Simulation summary

W(100) without adsorbates, one impact of a neutral 8 eV He atom, incidence along the surface normal, impact parameters of 1.65 Å and 1.80 Å with respect to two first-layer W atoms, surface temperature 0 K, depth counted downward from the top host atom | r2SCAN molecular dynamics (remark: one trajectory, not a mean) | gain in potential energy (at 0.7 fs) 0.07 eV | gain in potential energy (at 4 fs) 0.26 eV | gain in potential energy (at 7.4 fs) 0.72 eV | gain in potential energy (at 11 fs) 1.75 eV | gain in potential energy (at 15 fs) 3.85 eV | gain in potential energy (at 21.4 fs) 7.35 eV
bare Pt(111), one impact of a neutral 14.3 eV Xe atom, incident at 45° from the normal, on a line that passes 1.69 Å from Pt at the top and 0.41 Å from Pt at the top, slab at 0 K, depths below the host's highest atom, negative above it | r2SCAN molecular dynamics (remark: one trajectory, not a mean) | gain in potential energy (at 77.5 fs) 3.75 eV | gain in potential energy (at 91.4 fs) 2.74 eV | gain in potential energy (at 128.8 fs) 3.11 eV | gain in potential energy (at 165.8 fs) 3.20 eV | gain in potential energy (at 202.2 fs) 3.33 eV | gain in potential energy (at 238.6 fs) 3.19 eV
Cl-terminated Si(100)-(2×1) (one Cl per dimer atom), one impact of a neutral 15 eV Ar atom, incident along the normal, aimed at a point 0.1 Å from the middle of the widest gap between the top atoms, on a line that passes 1.90 Å from Si 1.2 Å below the top and 0.15 Å from Si 2.5 Å below the top, slab at 0 K, depths below the host's highest atom, negative above it | r2SCAN molecular dynamics (remark: the total energy wasn't well conserved; one trajectory, not a mean) | gain in potential energy (at 48.4 fs) 1.08 eV | gain in potential energy (at 56.6 fs) 3.11 eV | gain in potential energy (at 71.4 fs) 9.37 eV | gain in potential energy (at 146.4 fs) 12.29 eV | gain in potential energy (at 314.4 fs) 11.22 eV | gain in potential energy (at 434.4 fs) 9.00 eV
bare monoclinic HfO2(-111), one impact of a neutral 50 eV Ar atom, incident along the normal, on a line that passes 0.83 Å from O 1.0 Å below the top and 1.46 Å from Hf 1.5 Å below the top, slab at 0 K, depths below the host's highest atom, negative above it | r2SCAN molecular dynamics (remark: one trajectory, not a mean) | gain in potential energy (at 26.5 fs) 22.60 eV | gain in potential energy (at 31.8 fs) 19.25 eV | gain in potential energy (at 93.7 fs) 29.05 eV | gain in potential energy (at 214.4 fs) 25.88 eV | gain in potential energy (at 279.7 fs) 22.33 eV | gain in potential energy (at 339.9 fs) 18.75 eV
graphite(0001), one impact of a neutral 66 eV Ar atom, incident along the normal, on a line that passes 0.70 Å from C at the top and 0.72 Å from C at the top, slab at 0 K, depths below the host's highest atom, negative above it | r2SCAN molecular dynamics (remark: one trajectory, not a mean) | gain in potential energy (at 23.8 fs) 25.62 eV | gain in potential energy (at 31.4 fs) 33.47 eV | gain in potential energy (at 135.1 fs) 30.65 eV | gain in potential energy (at 305.7 fs) 22.88 eV | gain in potential energy (at 476.9 fs) 19.40 eV | gain in potential energy (at 681.1 fs) 19.00 eV
bare α-quartz SiO2(0001), closed by siloxane bridges, recoil ejection of O from the surface, kick 50° from the outward normal at a random open azimuth to the O atom, which has 2 O-Si bonds to the surface and is outermost, 1.44 nm² cell at 0 K, one trajectory after a recoil of 12.07 eV | r2SCAN molecular dynamics | gain in potential energy (at 6.94 fs) 2.60 eV | gain in potential energy (at 17.83 fs) 8.25 eV | gain in potential energy (at 35.72 fs) 9.76 eV | gain in potential energy (at 53.55 fs) 9.58 eV | gain in potential energy (at 71.55 fs) 9.80 eV